Simulation summary

Calculations on orthorhombic Hf2ZrRhAu2Al3 in #38 with HSE06 yield a density of electronic states g(E) within roughly 0.2 eV on either side of the Fermi level of 0.335 states/eV per atom.